According to r²SCAN+rVV10, CaAgScTe3 [P21/m, monoclinic] has a m<sub>e</sub>* (5° from [100]) of 0.30 m_e, a conduction-band effective mass along b of 0.38 m_e and a m<sub>e</sub>* at 5° from the ab-plane normal of 2.1 m_e. According to r²SCAN+U+rVV10, CoMn<sub>3</sub>O<sub>8</sub> (cobalt manganese oxide) [#166] has a m<sub>e</sub>* (∥ ab) of 1.1 m_e and a conduction-band effective mass along c of 1.6 m_e. At the r²SCAN level, Ac2Ti2O5S2 [I4/mmm] shows a m<sub>e</sub>* (∥ ab) of 0.64 m_e. According to r²SCAN+rVV10, CsMgSbTe3 [Cmc21] has a conduction-band effective mass along c of 0.070 m_e and a m<sub>e</sub>*[100] of 1.7 m_e. At the r²SCAN level, GaSb3(PO4)6 [R3] shows a m<sub>e</sub>* (∥ ab) of 0.78 m_e and a conduction-band effective mass along c of 0.68 m_e. At the r²SCAN level, CaRuVO6 [P-31c, trigonal] shows a m<sub>e</sub>* (∥ ab) of 5.6 m_e and a conduction-band effective mass along c of 29 m_e. According to r²SCAN, BiGeSbO<sub>6</sub> [#163] has a m<sub>e</sub>* (∥ ab) of 0.37 m_e and a conduction-band effective mass along c of 0.71 m_e. According to r²SCAN+rVV10, Rb<sub>5</sub>NaAs<sub>2</sub> (rubidium sodium arsenide) [#194] has a m<sub>e</sub>* (∥ ab) of 0.17 m_e and a conduction-band effective mass along c of 0.14 m_e.